| compound | case | theory | remark | result |
|---|---|---|---|---|
| Pd(111) with subsurface interstitial P | 1.7 P atoms/nm², most stable site 2.15 to 4.3 Å deep | RPBE on rescaled rev-vdW-DF2 geometries | the same calculation in rev-vdW-DF2 missed its lab check on pure metals | absorption energy (P taken from gaseous PH3 minus 3/2 H2, negative if exothermic) -1.14 eV; energy relative to P on the surface 0.39 eV |
| Cu(110) with subsurface interstitial B | 1.8 B atoms/nm², most stable site up to 2.15 Å deep | rev-vdW-DF2 | this method missed its lab check on pure metals; a host atom moved far off its site | absorption energy (B taken from gaseous BH3 minus 3/2 H2, negative if exothermic) 0.11 eV; energy relative to B on the surface 0.02 eV |
| O at a subsurface interstitial site of the Al/Ru-terminated RuAl(110) surface | 1.3 O atoms/nm², most stable site up to 2.15 Å deep | rev-vdW-DF2 | this method missed its lab check on pure metals | absorption energy (O taken from gaseous H2O minus H2, negative if exothermic) 1.22 eV; energy relative to O on the surface 2.05 eV |
| Mo(100) with subsurface interstitial F | 1.3 F atoms/nm², most stable site 2.15 to 4.3 Å deep | r2SCAN+rVV10 on rescaled rev-vdW-DF2 geometries | the same calculation in rev-vdW-DF2 missed its lab check on pure metals | absorption energy (F taken from gaseous HF minus ½ H2, negative if exothermic) 4.05 eV; energy relative to F on the surface 5.91 eV |
| subsurface P_i at the Si/Ti-terminated C54-TiSi₂(131) surface | axes a < b < c, 1.4 P atoms/nm², most stable site 2.15 to 4.3 Å deep | r2SCAN+rVV10 on rescaled rev-vdW-DF2 geometries | the same calculation in rev-vdW-DF2 missed its lab check on pure metals; metastable, as a structure with a displaced host atom lies over 1 eV lower | absorption energy (P taken from gaseous PH3 minus 3/2 H2, negative if exothermic) 2.64 eV; energy relative to P on the surface 4.39 eV |
| C at a subsurface interstitial site of the Si/Ti-terminated Ti₅Si₃(0001) surface | 2.1 C atoms/nm², most stable site 2.15 to 4.3 Å deep | BEEF-vdW on rescaled rev-vdW-DF2 geometries | the same calculation in rev-vdW-DF2 missed its lab check on pure metals | absorption energy (C taken from gaseous CH4 minus 2 H2, negative if exothermic) -0.91 eV; energy relative to C on the surface -1.97 eV |
| subsurface interstitial Cl under the Mo/Si-terminated tetragonal MoSi₂(110) surface | 1.9 Cl atoms/nm², most stable site 2.15 to 4.3 Å deep | r2SCAN+rVV10 on rescaled rev-vdW-DF2 geometries | the same calculation in rev-vdW-DF2 missed its lab check on pure metals; metastable, as a structure with a displaced host atom lies over 1 eV lower | absorption energy (Cl taken from gaseous HCl minus ½ H2, negative if exothermic) 8.68 eV; energy relative to Cl on the surface 10.11 eV |
| Ir(100) with subsurface interstitial F | 1.7 F atoms/nm², most stable site 2.15 to 4.3 Å deep | rev-vdW-DF2 | this method missed its lab check on pure metals; the real surface reconstructs, unlike this one | absorption energy (F taken from gaseous HF minus ½ H2, negative if exothermic) 6.57 eV; energy relative to F on the surface 6.62 eV |
| Rh(100) with subsurface interstitial O | 1.7 O atoms/nm², most stable site 2.15 to 4.3 Å deep | r2SCAN+rVV10 on rescaled rev-vdW-DF2 geometries | the same calculation in rev-vdW-DF2 missed its lab check on pure metals | absorption energy (O taken from gaseous H2O minus H2, negative if exothermic) 3.46 eV; energy relative to O on the surface 3.32 eV |
| subsurface F_i at the N-terminated ε-TaN(101̄1) surface | 1.2 F atoms/nm², most stable site 2.15 to 4.3 Å deep | BEEF-vdW on rescaled rev-vdW-DF2 geometries | the same calculation in rev-vdW-DF2 missed its lab check on pure metals | absorption energy (F taken from gaseous HF minus ½ H2, negative if exothermic) 1.63 eV; energy relative to F on the surface 4.08 eV |
| subsurface interstitial S under the Al-terminated γ-TiAl(110) surface | indices of the four-atom cell, 1.5 S atoms/nm², most stable site up to 2.15 Å deep | r2SCAN+rVV10 on rescaled rev-vdW-DF2 geometries | the same calculation in rev-vdW-DF2 missed its lab check on pure metals; the slab may have a lower magnetic state; metastable, as a structure with a displaced host atom lies lower | absorption energy (S taken from gaseous H2S minus H2, negative if exothermic) 0.13 eV; energy relative to S on the surface 2.41 eV |
| atomic fluorine incorporated interstitially just below the Al-terminated (110) facet of Al₃Ti | 1.4 F atoms/nm², most stable site 2.15 to 5 Å deep | rev-vdW-DF2 | this method missed its lab check on pure metals | absorption energy (F taken from gaseous HF minus ½ H2, negative if exothermic) 0.66 eV; energy relative to F on the surface 2.18 eV |
| F at a subsurface interstitial site of the Si/Ti-terminated TiSi(210) surface | axes b < c < a, 1.0 F atoms/nm², most stable site 2.15 to 4.3 Å deep | r2SCAN+rVV10 on rescaled rev-vdW-DF2 geometries | the same calculation in rev-vdW-DF2 missed its lab check on pure metals | absorption energy (F taken from gaseous HF minus ½ H2, negative if exothermic) 1.76 eV; energy relative to F on the surface 3.33 eV |
| atomic hydrogen incorporated interstitially just below the Al-terminated (100) facet of NiAl | 1.5 H atoms/nm², most stable site up to 2.15 Å deep | RPBE on rescaled rev-vdW-DF2 geometries | the same calculation in rev-vdW-DF2 missed its lab check on pure metals; the clean slab may be magnetic | absorption energy (H taken from gaseous ½ H2, negative if exothermic) 0.89 eV |
| atomic oxygen incorporated interstitially just below the Sc-terminated (010) facet of ScSi | axes c < a < b, 1.7 O atoms/nm², most stable site up to 2.15 Å deep | rev-vdW-DF2 | this method missed its lab check on pure metals; run without spin, though it may be magnetic | absorption energy (O taken from gaseous H2O minus H2, negative if exothermic) -0.61 eV; energy relative to O on the surface 0.88 eV |
| atomic phosphorus incorporated interstitially just below the Si-terminated (011) facet of PtSi | axes b < a < c, 1.3 P atoms/nm², most stable site 2.37 to 4.73 Å deep | BEEF-vdW on rescaled rev-vdW-DF2 geometries | the same calculation in rev-vdW-DF2 missed its lab check on pure metals; metastable, as a structure with a displaced host atom lies lower | absorption energy (P taken from gaseous PH3 minus 3/2 H2, negative if exothermic) 2.94 eV; energy relative to P on the surface 3.17 eV |
| subsurface interstitial S under the Nb(110) surface | 1.6 S atoms/nm², most stable site up to 2.15 Å deep | RPBE on rescaled rev-vdW-DF2 geometries | the same calculation in rev-vdW-DF2 missed its lab check on pure metals; a host atom moved far off its site | absorption energy (S taken from gaseous H2S minus H2, negative if exothermic) -0.34 eV; energy relative to S on the surface 2.56 eV |
| subsurface interstitial C under the Si-terminated MnP-type RhSi(011) surface | axes b < a < c, 1.3 C atoms/nm², most stable site 2.15 to 4.3 Å deep | rev-vdW-DF2 | this method missed its lab check on pure metals; a whole plane shifted sideways, so it may depend on the slab's size | absorption energy (C taken from gaseous CH4 minus 2 H2, negative if exothermic) 3.89 eV; energy relative to C on the surface 1.06 eV |